Simulation summary

When an isolated slab with 3 metal-atom layers built from bulk antipolar Pbca HfO2 in the (100) orientation (indexed on a 10.0 × 5.2 × 5.0 Å cell, bare) is calculated with r²SCAN on r²SCAN+rVV10 geometries (remark: not checked against measurements; it may have no barrier to the lower form; only metastable), the E_surf (mean of both faces) is 2.43 J/m2, the E_rel (reference: bulk monoclinic P21/c) is 1371.4 meV per cation and the absolute value of the vacuum-level discontinuity across the film is 0.25 eV.
We ran r²SCAN+rVV10 on an m-ZrO2 (-111) slab in vacuum (P21/c, 5 cation layers) (2×1 cell, bare) (remark: not checked against measurements) and found that its E_surf (mean of both faces) is 1.36 J/m2, its E_rel (reference: bulk monoclinic P21/c) is 377.6 meV per cation and its absolute value of the vacuum-level discontinuity across the film is 0.00 eV.
We ran r²SCAN on r²SCAN+rVV10 geometries on a Pca2_1 Hf0.5Zr0.5O2 (100) slab in vacuum (6 cation layers) (polar axis c, Hf and Zr in alternate planes, with 4 H2O taken up on each face per 26 Å² cell) (remark: the same calculation in r2SCAN+rVV10 missed its lab check) and found that its E_surf (mean of both faces, relative to the crystal and free H2O at 0 K) is -0.98 J/m2 and its [E(slab + n H2O) − E(bare slab) − n E(H2O)]/n is -1.026 eV.
When an unsupported ultrathin film of rutile-phase TiO2 (P42/mnm) consisting of 2 cation planes parallel to (110) (bare) is calculated with one-shot HSE06 on r²SCAN+rVV10 orbitals and geometries (remark: not checked against measurements), the E_surf (mean of both faces) is 0.37 J/m2.